We ran r²SCAN on ScNiCu2 in I4/mmm and found that its mean atomic volume is 13.2 Å3/atom.
When AuTlSb in No. 33 is calculated with r²SCAN, the mean atomic volume is 26.8 Å3/atom.
When Sc3SbSe2 in No. 15 is calculated with r²SCAN, the mean atomic volume is 22.1 Å3/atom.
When La2MgSb4 in P-4m2 (no spin) is calculated with vdW-DF-cx, the mean atomic volume is 29.9 Å3/atom.